Calculated properties

An Al-for-Zn substitution paired with a Li-for-Zn substitution (Al_Zn–Li_Zn) in InGaZnO4 (IGZO) (No. 10) (Ga and Zn ordered in rows, charge 0) was studied in r2SCAN (remark: such values missed their lab check, which had only other elements), where its initial-state ΔEB(Ga 2p) w.r.t. perfect crystal (avg. of 2 atoms at r = 2.8 Å from defect center, lower-valued of 2 site types at this r) equals -0.01 eV, its initial-state ΔEB(Ga 2p) w.r.t. perfect crystal (avg. of 2 atoms at r = 2.8 Å from defect center, higher-valued of 2 site types at this r) equals 0.19 eV, its initial-state EB(defective) − EB(pristine) for Zn 2p, averaged over 2 atoms 3.6 Å from the defect center equals -0.04 eV and its initial-state Zn 2p BE shift vs. pristine bulk (one atom, 4.9 Å from defect center) equals 0.17 eV.

A F-for-N substitution paired with a P-for-N substitution (F_N–P_N) in GaN (gallium nitride) (charge 0) was studied in r2SCAN (remark: such values missed their lab check, which had only other elements), where its initial-state Ga 2p BE shift vs. pristine bulk (one atom, 1.8 Å from defect center) equals -0.15 eV, its initial-state Ga 2p core-level binding-energy shift relative to the perfect crystal (single atom 2.5 Å from the defect center, lower value of the 2 inequivalent sites at that distance) equals 0.52 eV, its Ga 2p BE(defective) − BE(pristine), initial state only, single atom, higher-valued of 2 kinds of site at 2.5 Å from the defect centre equals 0.59 eV, its initial-state EB(defective) − EB(pristine) for Ga 2p, averaged over 2 atoms 2.7 Å from the defect center equals 0.11 eV, its initial-state Ga 2p BE shift vs. pristine bulk (one atom, 3.0 Å from defect center) equals 0.11 eV and its initial-state Ga 2p BE shift vs. pristine bulk (one atom, 3.3 Å from defect center) equals -0.08 eV.

A C-for-O substitution paired with a Cl-for-O substitution (C_O–Cl_O) in β-gallium oxide (No. 12) (charge -1, on the O site with 4 Ga at 1.87 to 2.07 Å and the O site with 3 Ga at 1.84 to 1.94 Å) was studied in r2SCAN (remark: such values missed their lab check, which had only other elements), where its initial-state EB(defective) − EB(pristine) for Ga 2p, averaged over 2 atoms 1.7 Å from the defect center equals -0.67 eV, its initial-state Ga 2p BE shift vs. pristine bulk (one atom, 2.6 Å from defect center) equals -0.85 eV, its initial-state Ga 2p BE shift vs. pristine bulk (one atom, 3.3 Å from defect center) equals -1.03 eV and its initial-state Ga 2p BE shift vs. pristine bulk (one atom, 3.4 Å from defect center) equals 0.46 eV.

Within r2SCAN, Si on Ga's site in zinc-blende GaAs (F-43m) (charge +1) (remark: such values missed their lab check, which had only other elements; one k-point can split like atoms by about 0.3 eV) is found to have an initial-state EB(defective) − EB(pristine) for Ga 2p, averaged over 11 atoms 4.0 Å from the defect center of 0.30 eV.